compound & symmetry & system & method & result \\
\hline
Sc6Ru5Si (100) & Cmmm & top layer Sc6Ru5Si, then Sc6Ru5Si & r²SCAN & outward relaxation of surface Si atoms relative to the slab center -0.11 angstrom \\
Bi3In3S8 (0001) & R-3m & top layer half a layer of In, then In and 4 S & r²SCAN+rVV10 & outward relaxation of surface In atoms relative to the slab center 0.23 angstrom \\
Sr3Ga2As4 (110) & C2/c & top layer As, then Ga & r²SCAN+rVV10 & outward relaxation of surface As atoms relative to the slab center 0.18 angstrom \\
Sc2AsS & R-3m & (0001) surface, ending in half a plane of S over Sc & r²SCAN & outward relaxation of surface S atoms relative to the slab center -0.12 angstrom \\